First-principles data

crystal  symmetry  system  functional  remark  result
SnGeSi  P3m1  arsenic atom occupying a germanium lattice site (next to 1 Ge and 3 Sn), on 1 of 8 sublattice sites  PBEsol+D3(BJ)  doubtful: it includes the strain energy of another functional's geometry  energy of substitution 0.28 eV
InS  C2/m  sheet, 3 layers  PBEsol+D3  -  cleavage energy 0.74 J/m^2
Sc3AlO6  R3  neutral fluorine interstitial defect, supercell size: 40 atoms, reference: pure elements  GGA-PBEsol  -  E_f 0.61 eV
WMoSi4  Cmme  neutral Si vacancy (next to 1 Mo, 5 Si and 4 W), 36-atom cell, from the pure elements  GGA-PBEsol  -  E_f 3.15 eV
(110) WGeSi surface  I4mm  7.0 Å thick  GGA-PBE  -  average nearest-neighbor distance 2.555 angstrom; slab thickness between the outermost nuclei 5.127 angstrom; minimum nearest-neighbour distance 2.500 angstrom
HfZrTi2N4  I4/mmm  -  GGA-PBEsol  -  N(E) within ~0.4 eV of E_F 0.407 states/eV per atom
Ti5CN4  R-3m  neutral nitrogen monovacancy (site 1 of 2), 40 atoms per supercell  GGA-PBE  -  N(E) within ~0.4 eV of E_F 0.399 states/eV per atom
GeSi2N4  I-42d  -  GFN1-xTB (tight binding)  -  computed VBM–CBM gap 3.53 eV
(11-20) Pb2STe surface  R-3m  6.5 Å thick  WC  -  computed VBM–CBM gap 0.00 eV
InB2P2As  I-4m2  neutral lithium interstitial defect, 30 atoms per supercell  GGA-PBEsol  -  displacement d_max of the most displaced host atom 0.151 angstrom
(010) VCo2NiSi2 surface  P21/m  5.3 Å thick  r²SCAN  doubtful: it includes the strain energy of another functional's geometry  specific surface energy 2.61 J/m^2
InAl6P5As2  Imm2  -  MACE-MPA-0 (machine-learned potential)  -  isotropic shear modulus μ (Hill approximation) 39.35 GPa; E_Hill 102.7 GPa
V6Bi3Sb  R3m  -  rev-vdW-DF2  doubtful: it includes the strain energy of another functional's geometry  heat of formation 0.09 eV/atom
(010) MgGeP2 surface  Pna21  16.3 Å thick  r2SCAN+rVV10  doubtful: it includes the strain energy of another functional's geometry  specific surface energy 0.82 J/m^2
HfNbCN  P3m1  sulfur atom occupying a nitrogen lattice site, on 1 of 9 sublattice sites  GGA-PBE  -  N(E) within ~0.4 eV of E_F 0.223 states/eV per atom
CdO  -  (001)-oriented film, ca. 12 Å thick, outermost cadmium exchanged for iron  GGA-PBEsol  -  N(E) within ~0.2 eV of E_F 0.799 states/eV per atom; spin polarization P close to the Fermi level -94.75 %; largest atomic spin magnetic moment 3.350 μ_B